Calculated properties

r²SCAN with HSE06's shift run on Si46S54 glass (remark: a learned potential made the glass) finished: refractive index at 1550 nm = 2.151
r²SCAN with HSE06's shift run on Hf0.54Al0.28Si0.18O1.495N0.243 glass (remark: a learned potential made the glass) finished: calculated Tauc gap = 4.57 eV, refractive index at 633 nm = 1.977
r2SCAN run on 62.7HfO2–30.7La2O3–6.5ZrO2 glass (mol%) (remark: a learned potential made the glass) finished: static dielectric constant = 22.4
r2SCAN run on 27.4Nb2O5–72.6TeO2 glass (mol%) (remark: a learned potential made the glass) finished: static dielectric constant = 29.4
r²SCAN+rVV10 run on amorphous In65Zn28Ga7 oxide (remark: a learned potential made the glass) finished: density = 6.534 g/cm³, Young's modulus = 108 GPa, mean coordination of the cations = 5.18, mean bond length = 2.104 Å, formation energy = -1.74 eV/atom
r²SCAN with HSE06's shift run on amorphous Zr85Hf15 oxynitride with 9% N (remark: a learned potential made the glass) finished: calculated Tauc gap = 4.07 eV, refractive index at 633 nm = 2.262
r2SCAN run on amorphous Si73Al27 oxynitride with 20% N (remark: a learned potential made the glass) finished: static dielectric constant = 5.61
r2SCAN run on 77.3SiO2–22.7Al2O3 glass (mol%) (remark: a learned potential made the glass) finished: static dielectric constant = 4.78
r²SCAN+rVV10 run on Sb34S43Se23 glass (remark: a learned potential made the glass) finished: density = 4.285 g/cm³, Young's modulus = 19.4 GPa, mean bond length = 2.512 Å, formation energy = -0.140 eV/atom
r²SCAN+rVV10 run on amorphous Ta72La16Al12 oxide (remark: a learned potential made the glass) finished: density = 7.222 g/cm³, Young's modulus = 93.7 GPa, mean coordination of the cations = 5.96, mean bond length = 2.074 Å, formation energy = -3.18 eV/atom
r²SCAN with HSE06's shift run on 88.7In2O3–11.3ZnO glass (mol%) (remark: a learned potential made the glass) finished: refractive index at 633 nm = 2.171
r²SCAN+rVV10 run on 17HfO2–83TeO2 glass (mol%) (remark: a learned potential made the glass) finished: density = 5.989 g/cm³, Young's modulus = 52.6 GPa, mean coordination of the cations = 4.40, mean bond length = 1.997 Å, formation energy = -1.53 eV/atom
r2SCAN run on As50Ge16Se34 glass (remark: a learned potential made the glass) finished: static dielectric constant = 12.8
r²SCAN with HSE06's shift run on Si0.64Ca0.36O0.534N0.737 glass (remark: a learned potential made the glass) finished: calculated Tauc gap = 4.72 eV, refractive index at 633 nm = 1.876
r2SCAN run on 39Al2O3–30.5La2O3–30.5HfO2 glass (mol%) (remark: a learned potential made the glass) finished: static dielectric constant = 15.6
r²SCAN+rVV10 run on 46.1ZrO2–41.6HfO2–12.4La2O3 glass (mol%) (remark: a learned potential made the glass) finished: density = 7.019 g/cm³, Young's modulus = 120 GPa, mean coordination of the cations = 6.54, mean bond length = 2.217 Å, formation energy = -3.72 eV/atom